* InGa3O6 in Cm, no. 8, +2.25% uniaxial strain along [010]: GGA-PBE volume 12 Å³/atom
* W2SeTe3 in P3m1, -2.4% biaxial strain in the (0001) plane, other dimensions held: HSE06@PBE calculated band gap 1.0 eV
* Ta5Nb5Ge6 in Cm, no. 8, +3.6% shear strain between [010] and [100]: PET-OMat-S (machine-learned potential) energy relative to the unstrained cell 8.803 meV/atom, shear stress 4.599 GPa
* CoNiAl2 in P21, no. 4, at 3 GPa: r²SCAN lattice constant a 4.540 Å, lattice constant b 4.534 Å, lattice constant c 4.547 Å, density 6.089 g/cm³, mean distance to the nearest neighbour 2.363 Å, shortest distance from Al to its first shell of neighbours 2.347 Å
* Nb2Se3Te in P3m1, -2% biaxial strain in the (0001) plane: PBE+D3(BJ) lattice constant a 3.403 Å, lattice constant c 12.58 Å, density 7.244 g/cm³, mean distance to the nearest neighbour 2.613 Å, shortest distance from Nb to its first shell of neighbours 2.570 Å, longest distance from Nb to its first shell of neighbours 2.778 Å
* L12 Ti3Al in Pm-3m, no. 221: GGA-PBEsol (remark: without LO-TO splitting) highest zone-center phonon frequency 301 cm-1
* CdZnSe2 in R3m, no. 160, +1% biaxial strain in the (0001) plane: Stillinger-Weber (force field) (remark: without LO-TO splitting) highest zone-center phonon frequency 314 cm-1
* PbAs2S4 in Pnma, no. 62, +1.5% biaxial strain in the (010) plane, other dimensions held: GGA-PBE calculated band gap 0.9 eV
* hcp Lu, -1.5% uniaxial strain along [0001]: PET-OMAD-S (machine-learned potential) (remark: without LO-TO splitting) highest zone-center phonon frequency 118 cm-1
* Li2TaNbO6 in Amm2, no. 38, +1.5% biaxial strain in the (100) plane: GGA-PBE hole mass (harmonic mean over directions) 3.572 m_e, energy relative to the unstrained cell 1.765 meV/atom, mean in-plane stress, positive in tension 1.526 GPa
* CaVAsO6 in Cm, no. 8, -0.5% biaxial strain in the (001) plane: HSE calculated smallest direct gap 3.925 eV
* WMo3Se8 in Pmm2, +0.75% biaxial strain in the (010) plane: HSE06@PBE calculated band gap 1.3 eV
* GeSiC2 in Amm2, no. 38: PET-OMat-S (machine-learned potential) (remark: doubtful: it includes the strain energy of another functional's geometry) formation energy 0.5 eV/atom
* LaTiO2Se in P4/mmm, no. 123: MACE-MPA-0 (machine-learned potential) bulk modulus 136 GPa
* AuAgGa2 in Fm-3m, no. 225: PBEsol+D3(BJ) volume 16 Å³/atom
* AlBSb2 in R3m, +2.25% biaxial strain in the (0001) plane, other dimensions held: GGA-PBEsol density of states within about 0.2 eV of the Fermi level 0.046 states/eV per atom, energy relative to the unstrained cell 10.44 meV/atom, mean in-plane stress, positive in tension 3.080 GPa
* H2TaNbO6 in R3, no. 146: SevenNet-0 (machine-learned potential) (remark: without LO-TO splitting) highest zone-center phonon frequency 1497 cm-1
* corundum V2O3 in R-3c, no. 167: RPBE (remark: doubtful: it includes the strain energy of another functional's geometry) formation energy -2.0 eV/atom; vs lab value: formation enthalpy -1230 kJ/mol (298 K)
* SnSb2Te4, two-dimensional crystal: r²SCAN calculated smallest direct gap 0.860 eV
* CoPd2Si6 in I4/mmm: PET-OMat-S (machine-learned potential) (remark: without LO-TO splitting) highest zone-center phonon frequency 364 cm-1
* WS3 in P4/nmm, no. 129: PET-OMat-S (machine-learned potential) energy relative to the P6/mmm structure -31.96 meV/atom
* HNiS2 in Cmcm: PET-OMat-S (machine-learned potential) formation energy -0.2 eV/atom
* Pd5InSn in R3m, no. 160: GGA-PBE density 10.12 g/cm³, mean distance to the nearest neighbour 2.682 Å, lattice constant a 4.503 Å, lattice constant c 21.45 Å, mean distance from the In site to its 13 nearest neighbours 2.981 Å
* Sc3InGaN5 in Cm, no. 8, +2.4% biaxial strain in the (001) plane: GGA-PBEsol calculated band gap 1.0 eV